| compound | symmetry | system | theory | remark | conduction-band effective mass [m0] |
|---|---|---|---|---|---|
| SrMgOS | R3m | - | GGA-PBEsol | - | 0.30 |
| AgLiF2 | Cm, no. 8 | ε_[100] = -2.4%, uniaxial | AM05 | - | 0.76 |
| NbPb2YO6 | Amm2, no. 38 | - | GGA-PBEsol | - | 0.44 |
| ZnCaO2 | P-6m2, no. 187 | - | GGA-PBE | - | 0.19 |
| WAlGaO6 | P-421m, no. 113 | - | GGA-PBE | - | 0.74 |
| BaSb2Te4 | - | 2D slab, lattice parameters set to PbSb2Te4 values | r²SCAN | - | 0.14 |
| GaBiAg2O4 | P-3m1, no. 164 | - | GGA-PBEsol | - | 0.38 |
| SiGe | P63/mmc | - | GGA-PBEsol | - | 0.17 |
| Ga2GeSiO7 | Cm | - | GGA-PBEsol | - | 0.32 |
| chloromagnesite (magnesium chloride) | - | - | GGA-PBE | - | 0.38 |
| SnGe3S4 | Pm | on the lattice of SnGe3Se4 | rev-vdW-DF2 | - | 0.34 |
| In2Sc5N7 | C2/m, no. 12 | biaxially strained by -2.25% in the (001) plane | PW91 | - | 0.39 |
| sodium disilicate | Ccc2, no. 37 | (001)-plane biaxial strain: +1%, cell clamped out of plane | r²SCAN | - | 0.52 |
| La2ZnTiO6 | R-3 | - | r²SCAN | doubtful | 2.20 |
| Hf3Si3N8 | Pm, no. 6 | - | GGA-PBE | - | 0.64 |
| Ag3AsS3 | C2/c | -3% uniaxial strain along [001] | DFT-LDA | - | 0.43 |